Q: What does SevenNet-l3i5 (machine-learned potential) give for K$_6$O$_2$S (space group P$\bar{3}$1m, No. 162) (remark: without LO-TO splitting)?
A: The top zone-centre optical mode is 281 cm⁻¹.

Task: estimate the r2SCAN result for Mg$_2$Zn$_3$Te$_5$ (space group I$\bar{4}$m2, No. 119).
Answer: formation energy per atom -0.75 eV per atom

Task: estimate the PBEsol result for In$_2$GaAl$_3$As$_4$Sb$_2$ (space group Cm, No. 8).
Answer: formation energy per atom -0.20 eV per atom

Task: estimate the HSE06 result for ZrMoN$_2$ (space group P312, No. 149).
Answer: volume per atom 10.9 A^3/atom

Q: What does HSE12 give for AgCuZnSiSe$_4$ (space group I$\bar{4}$, No. 82) ((100) in-plane biaxial strain of +0.5%)?
A: The volume per atom is 23.0 A^3/atom.

Task: estimate the r2SCAN result for InPO4 (space group Cmmm).
Answer: electron band mass 0.27 m_0

Q: What does LDA give for GaAl$_2$PAs$_2$ (space group Imm2, No. 44)?
A: The formation energy per atom is -0.45 eV per atom.

Task: estimate the HSE06 result for Mg$_2$VO$_4$ (space group C2/m, No. 12).
Answer: theoretical VBM–CBM gap 3.19 eV

Task: estimate the HISS result for Al2Ga2N2AsSb (space group Pmm2).
Answer: volume per atom 18.1 A^3/atom

Q: What does r2SCAN give for MgHg2Zn2Te5 (space group R3m) (on the lattice of CdHg2Zn2Te5)?
A: The mean nearest-neighbour (NN) spacing is 2.730 Å and the ⟨d$_{NN}$⟩ (Mg site, 4-fold coordination) is 2.786 Å.

Task: estimate the ωB97X result for RbAu (space group Fm-3m) (on the lattice of CsAu).
Answer: theoretical VBM–CBM gap 6.31 eV

Task: estimate the GFN1-xTB (tight binding) result for Sn2Ge5Pb (space group R3m).
Answer: frequency of the lowest Γ-point optical mode (negative values denote imaginary frequencies) 20.82 cm⁻¹